{"formula": "Ca4Sr2TeSe5", "sg": "C2, no. 5", "case": "shear strain of +3.38% between the [100] and [010] directions", "xc": "DFT-PBEsol", "E_strain [meV/atom]": 2.978, "stress in shear [GPa]": 1.018}
{"formula": "ScZrRhCu intermetallic", "sg": "F-43m, no. 216", "case": "+1.5% biaxial strain parallel to (001)", "xc": "PET-OMAD-S (machine-learned potential)", "E_strain [meV/atom]": 3.212, "mean biaxial stress (tension positive) [GPa]": 2.091}
{"formula": "Hg2SeTe", "sg": "P3m1, no. 156", "case": "+0.75% uniaxial strain parallel to [1-100]", "xc": "DFT-r2SCAN", "E_strain [meV/atom]": 0.151, "uniaxial stress (+ tensile, − compressive) [GPa]": 0.227}
{"formula": "pyrite-type SiN2", "case": "+1% uniaxial strain parallel to [110]", "xc": "GFN1-xTB (tight binding)", "E_strain [meV/atom]": 1.493, "uniaxial stress (+ tensile, − compressive) [GPa]": 6.167}
{"formula": "magnesium mercury oxide MgHgO2", "sg": "R-3m, no. 166", "case": "+2.4% uniaxial strain parallel to [0001]", "xc": "DFT-PBEsol", "E_strain [meV/atom]": 8.857, "uniaxial stress (+ tensile, − compressive) [GPa]": 8.960}
{"formula": "lithium tantalum oxide Li7TaO6", "sg": "R3, no. 146", "case": "-1.5% biaxial strain parallel to (11-20)", "xc": "r2SCAN+SOC", "E_strain [meV/atom]": 2.580, "mean biaxial stress (tension positive) [GPa]": -3.031}
{"formula": "ZrSHCl", "sg": "R3m", "case": "-2.4% uniaxial strain along [1-100]", "xc": "rVV10", "E_strain [meV/atom]": 4.847, "uniaxial stress (+ tensile, − compressive) [GPa]": -3.785}
{"formula": "Sr2TeI2", "sg": "P-3m1, no. 164", "case": "-1% biaxial strain parallel to (0001)", "xc": "vdW-DF-cx", "E_strain [meV/atom]": 0.900, "mean biaxial stress (tension positive) [GPa]": -0.371}